Within LAK on r²SCAN geometries, a Ga atom (bonded to 4 O; to 5 O without the defect; 2.25 Å from the defect) at an O vacancy (charge 0; the missing O was bonded to 3 Ga; nearest metals Ga at 1.6 Å, Ga at 1.7 Å, Ga at 2.3 Å, Ga at 3.2 Å and Ga at 3.3 Å) in amorphous Ga-Zn oxide (Ga:Zn = 5:1) (remark: such values missed their lab check; a learned potential made the glass; includes a lasting rearrangement of the glass) is found to have a C_Q(⁷¹Ga) of 28.8 MHz.
A Ga atom (bonded to 4 O; 3.01 Å from the defect) at an O vacancy holding two H (charge 0; as two H on metals; the missing O was bonded to 1 Ga and 2 Zn; nearest metals Ga at 1.9 Å, Zn at 1.9 Å, Zn at 2.1 Å, Zn at 3.1 Å and Ga at 3.3 Å) in amorphous 1:1:2 indium-gallium-zinc oxide was studied in r2SCAN (remark: such values missed their lab check; a learned potential made the glass), where its C_Q(⁷¹Ga) equals -16.3 MHz and its asymmetry parameter of the nuclear quadrupole interaction equals 0.39.
Within LAK on r²SCAN geometries, a Ga atom (bonded to 5 O at 1.88 to 2.00 Å) in amorphous indium-gallium oxide (1:2 In:Ga) (quenched, defect-free, sample ID 4) (remark: such values missed their lab check; a learned potential made the glass; the sign means little, as η is near 1) is found to have a C_Q(⁷¹Ga) of -10.6 MHz.
A Ga atom (bonded to 4 O; 2.80 Å from the defect) at interstitial H (charge +1; as a hydroxyl; nearest metals Ga at 2.4 Å, Ga at 2.6 Å, Ga at 2.8 Å, In at 3.1 Å and Zn at 3.1 Å) in amorphous 2:1:1 indium-gallium-zinc oxide was studied in LAK on r²SCAN geometries (remark: such values missed their lab check; a learned potential made the glass), where its C_Q(⁷¹Ga) equals 20.6 MHz.
A Ga atom (bonded to 5 O at 1.89 to 2.08 Å) in amorphous In-Ga-Zn oxide (In:Ga:Zn = 3:1:1) (defect-free, quenched sample 7) was studied in LAK on r²SCAN geometries (remark: such values missed their lab check; a learned potential made the glass), where its C_Q(⁷¹Ga) equals 8.7 MHz.
Within HSE06 on r²SCAN geometries, a Ga atom (bonded to 5 O; 3.37 Å from the defect) at an O vacancy (charge +2; the missing O was bonded to 2 Ga and 2 Zn; nearest metals Ga at 2.1 Å, Zn at 2.2 Å, Zn at 2.5 Å, Ga at 2.6 Å and Ga at 3.4 Å) in amorphous 1:2:1 indium-gallium-zinc oxide (remark: such values missed their lab check; a learned potential made the glass) is found to have a C_Q(⁷¹Ga) of 21.4 MHz.
Within LAK on r²SCAN geometries, a Ga atom (bonded to 4 O at 1.86 to 1.91 Å) in amorphous gallium-zinc oxide (1:1 Ga:Zn) (quenched, defect-free, sample ID 3) (remark: such values missed their lab check; a learned potential made the glass; the sign means little, as η is near 1) is found to have a C_Q(⁷¹Ga) of -20.3 MHz.
Within HSE06 on r²SCAN geometries, a Ga atom (bonded to 4 O; 3.85 Å from the defect) at interstitial H (charge +1; as a hydroxyl; nearest metals Zn at 2.4 Å, In at 2.5 Å, Zn at 2.6 Å, Ga at 2.8 Å and Zn at 3.5 Å) in amorphous 1:3:2 indium-gallium-zinc oxide (remark: such values missed their lab check; a learned potential made the glass) is found to have a C_Q(⁷¹Ga) of 21.2 MHz.
Within HSE06 on r²SCAN geometries, a Ga atom (with a share of the trapped electrons; neighbours O at 1.90, 1.93 and 2.04 Å; nearest metal Zn at 2.60 Å; 1.69 Å from the defect) at an O vacancy (charge 0; the missing O was bonded to 1 In, 1 Ga and 1 Zn; nearest metals Ga at 1.7 Å, Zn at 1.9 Å, In at 2.4 Å, Zn at 3.0 Å and Zn at 3.5 Å) in amorphous In-Ga-Zn oxide (In:Ga:Zn = 4:2:3) (remark: such values missed their lab check; a learned potential made the glass; the sign means little, as η is near 1) is found to have a C_Q(⁷¹Ga) of -27.1 MHz and an asymmetry parameter of the nuclear quadrupole interaction of 0.94.
Within LAK on r²SCAN geometries, a Ga atom (bonded to 4 O; 3.26 Å from the defect) at interstitial H (charge +1; as a hydroxyl; nearest metals Ga at 2.4 Å, Zn at 2.6 Å, Zn at 2.6 Å, Ga at 2.8 Å and Zn at 3.1 Å) in amorphous 1:3:6 indium-gallium-zinc oxide (remark: such values missed their lab check; a learned potential made the glass) is found to have a C_Q(⁷¹Ga) of 13.2 MHz.
Within LAK on r²SCAN geometries, a Ga atom (bonded to 5 O at 1.85 to 2.00 Å) in amorphous indium-gallium oxide (1:5 In:Ga) (quenched, defect-free, sample ID 8) (remark: such values missed their lab check; a learned potential made the glass) is found to have a C_Q(⁷¹Ga) of 12.4 MHz.
A Ga atom (bonded to 5 O at 1.81 to 2.08 Å) in amorphous gallium-zinc oxide (2:1 Ga:Zn) (quenched, defect-free, sample ID 4) was studied in LAK on r²SCAN geometries (remark: such values missed their lab check; a learned potential made the glass), where its C_Q(⁷¹Ga) equals -19.7 MHz.
A Ga atom (bonded to 4 O; to 5 O without the defect; 1.84 Å from the defect) at an O vacancy (charge 0; the missing O was bonded to 3 In and 1 Ga; nearest metals In at 1.5 Å, Ga at 1.8 Å, In at 2.3 Å, In at 2.4 Å and Zn at 3.0 Å) in amorphous In-Ga-Zn oxide (In:Ga:Zn = 3:1:2) was studied in LAK on r²SCAN geometries (remark: such values missed their lab check; a learned potential made the glass; it may ionize in a larger cell; the sign means little, as η is near 1), where its C_Q(⁷¹Ga) equals -13.8 MHz.
A Ga atom (bonded to 5 O at 1.82 to 2.06 Å) in amorphous 3:2:1 indium-gallium-zinc oxide (quenched, defect-free, sample ID 4) was studied in r²SCAN with semicore states (remark: such values missed their lab check; a learned potential made the glass), where its C_Q(⁷¹Ga) equals -15.2 MHz.
Within r2SCAN, a Ga atom (bonded to 5 O; 3.84 Å from the defect) at an O vacancy holding one H (charge +1; as H on metal; the missing O was bonded to 1 In, 2 Ga and 1 Zn; nearest metals Ga at 1.8 Å, In at 2.3 Å, Ga at 2.8 Å, Zn at 2.9 Å and Zn at 3.2 Å) in amorphous 1:4:1 indium-gallium-zinc oxide (remark: such values missed their lab check; a learned potential made the glass) is found to have a C_Q(⁷¹Ga) of -21.3 MHz and an asymmetry parameter of the nuclear quadrupole interaction of 0.72.
A Ga atom (bonded to 4 O at 1.83 to 1.86 Å) (the highest in coupling of 3 such) in amorphous gallium-zinc oxide (1:2 Ga:Zn) (quenched, defect-free, sample ID 4) was studied in LAK on r²SCAN geometries (remark: such values missed their lab check; a learned potential made the glass), where its C_Q(⁷¹Ga) equals 18.1 MHz.
A Ga atom (bonded to 5 O; 3.63 Å from the defect) at interstitial H (charge -1; as a hydroxyl; nearest metals Ga at 2.4 Å, Zn at 2.6 Å, In at 2.8 Å, Ga at 3.0 Å and Ga at 3.1 Å) in amorphous In-Ga-Zn oxide (In:Ga:Zn = 2:3:1) was studied in r2SCAN (remark: such values missed their lab check; a learned potential made the glass; metals trap two of the electrons, and in HSE06 such forms are almost never as stable as charge +1; includes a lasting rearrangement of the glass; the sign means little, as η is near 1), where its C_Q(⁷¹Ga) equals -24.9 MHz and its asymmetry parameter of the nuclear quadrupole interaction equals 0.90.
Within HSE06 on r²SCAN geometries, a Ga atom (bonded to 5 O; 2.48 Å from the defect) at interstitial H (charge +1; as a hydroxyl; nearest metals Ga at 2.5 Å, Ga at 2.5 Å, Ga at 2.8 Å, Ga at 2.9 Å and Ga at 3.2 Å) in amorphous Ga2O3 (a-Ga2O3) (remark: such values missed their lab check; a learned potential made the glass; includes a lasting rearrangement of the glass) is found to have a C_Q(⁷¹Ga) of -9.7 MHz.
A Ga atom (bonded to 5 O at 1.86 to 2.08 Å) (the higher in coupling of 2 such) in amorphous indium-gallium oxide (2:1 In:Ga) (quenched, defect-free, sample ID 4) was studied in r²SCAN with semicore states (remark: such values missed their lab check; a learned potential made the glass), where its C_Q(⁷¹Ga) equals -25.8 MHz.
A Ga atom (bonded to 4 O; 3.35 Å from the defect) at interstitial H (charge -1; as H on metal; nearest metals Ga at 1.5 Å, Ga at 1.7 Å, Ga at 2.9 Å, In at 3.0 Å and In at 3.3 Å) in amorphous indium-gallium oxide (1:1 In:Ga) was studied in LAK on r²SCAN geometries (remark: such values missed their lab check; a learned potential made the glass; usually not the lowest form at this charge), where its C_Q(⁷¹Ga) equals -11.4 MHz.
A Ga atom (bonded to 4 O at 1.86 to 1.89 Å) in amorphous 5:1:3 indium-gallium-zinc oxide (quenched, defect-free, sample ID 6) was studied in r²SCAN with semicore states (remark: such values missed their lab check; a learned potential made the glass), where its C_Q(⁷¹Ga) equals -9.9 MHz.
Within r2SCAN, a Ga atom (bonded to 4 O; 3.67 Å from the defect) at interstitial H (charge +1; as a hydroxyl; nearest metals In at 2.5 Å, Zn at 2.5 Å, Zn at 2.5 Å, Ga at 2.8 Å and Zn at 3.1 Å) in amorphous InGaZnO4 (a-InGaZnO4) (remark: such values missed their lab check; a learned potential made the glass) is found to have a C_Q(⁷¹Ga) of 26.0 MHz and an asymmetry parameter of the nuclear quadrupole interaction of 0.55.
A Ga atom (bonded to 4 O at 1.82 to 1.84 Å) in amorphous 2:1:3 indium-gallium-zinc oxide (quenched, defect-free, sample ID 5) was studied in LAK on r²SCAN geometries (remark: such values missed their lab check; a learned potential made the glass; the sign means little, as η is near 1), where its C_Q(⁷¹Ga) equals 13.0 MHz.
Within LAK on r²SCAN geometries, a Ga atom (bonded to 4 O at 1.80 to 1.96 Å) in amorphous 4:1:1 indium-gallium-zinc oxide (quenched, defect-free, sample ID 6) (remark: such values missed their lab check; a learned potential made the glass) is found to have a C_Q(⁷¹Ga) of 27.9 MHz.
Within LAK on r²SCAN geometries, a Ga atom (bonded to 4 O; 3.23 Å from the defect) at interstitial H (charge +1; as a hydroxyl; nearest metals Zn at 2.4 Å, Ga at 2.5 Å, Zn at 2.6 Å, Zn at 2.6 Å and Zn at 2.8 Å) in amorphous gallium-zinc oxide (1:5 Ga:Zn) (remark: such values missed their lab check; a learned potential made the glass; includes a lasting rearrangement of the glass) is found to have a C_Q(⁷¹Ga) of -4.6 MHz.